Ag6CrF12 (space group R-3)
functional: DFT-r2SCAN
ΔE_f: -1.7 eV/atom

SrGa2 (space group P6/mmm)
functional: DFT-r2SCAN
ΔE_f: -0.6 eV/atom

NaAu₃O₄ (space group No. 12)
functional: DFT-r2SCAN
ΔE_f: -0.5 eV/atom

Mn2V3O8 (space group C2/m)
functional: DFT-r2SCAN
ΔE_f: -2.4 eV/atom